First-principles data

crystal, system, functional, remark, ¹¹⁵In isotropic hyperfine coupling constant [MHz], A_min(¹¹⁵In) (hyperfine principal value of smallest magnitude) [MHz], ¹¹⁵In HFCC (intermediate-magnitude principal component) [MHz], ¹¹⁵In hyperfine coupling tensor principal component (largest in magnitude) [MHz]
amorphous InGaZnO4 of low density (5.24 g/cm³), "In atom (neighbours O at 2.06, 2.10, 2.14, 2.24, 2.51 and 2.54 Å; nearest metal Zn at 3.13 Å; 4.77 Å from the defect) at an O vacancy (charge +1; the missing O was bonded to 2 Ga and 1 Zn; nearest metals Zn at 1.8 Å, Ga at 1.8 Å, Ga at 2.8 Å, Ga at 3.7 Å and In at 3.9 Å)", LAK on r2SCAN geometries, not checked against measurements; a learned potential made the glass; the isotropic part lacks core polarization; this form is never the stable one in HSE06, 70.9, 68.5, 68.7, 75.5